At the r2SCAN level, Ti4Ta9V5Ge6C12 (P3m1, #156) shows an in-plane strain for the best match to a 4H-SiC(0001) substrate without symmetry breaking of 1.4 %, an in-plane strain for the best simple match to a 4H-SiC(0001) substrate without symmetry breaking of 1.4 % and a misfit strain for the best simple match to 4H-SiC(0001) of 1.4 %.
At the r2SCAN level, RbBeNbO4 (P31c, #159) shows an in-plane strain for the best match to a 4H-SiC(0001) substrate without symmetry breaking of 0.6 %, a smallest commensurate supercell area on 4H-SiC(0001) with strain ≤ 2% of 25 Å², an in-plane strain for the best simple match to a 4H-SiC(0001) substrate without symmetry breaking of 0.6 % and a misfit strain for the best simple match to 4H-SiC(0001) of 0.6 %.
According to r2SCAN, CsRb2LuNb2O8 (P-3m1, #164) has an in-plane strain for the best match to a 4H-SiC(0001) substrate without symmetry breaking of 0.2 %, a smallest commensurate supercell area on 4H-SiC(0001) with strain ≤ 2% of 33 Å², an in-plane strain for the best simple match to a 4H-SiC(0001) substrate without symmetry breaking of 0.2 % and a misfit strain for the best simple match to 4H-SiC(0001) of 0.2 %.